cobalt disilicide (CoSi$_{2}$) in Fm$\bar{3}$m, #225, niobium-vacancy pair (Nb$_\text{i}$–V$_\text{Co}$), in a hole beside the vacant site | PBEsol (remark: not checked against measurements) | formation energy relative to that of off-center Nb on Co's site -0.35 eV | formation energy relative to that of Nb's most stable site (extreme Co-rich limit, where a native defect costs no energy) 1.41 eV | formation energy relative to that of Nb's most stable site (extreme Si-rich limit, where a native defect costs no energy) 0.55 eV | formation energy relative to that of Nb's most stable site (chemical potentials midway between their two extremes) 0.98 eV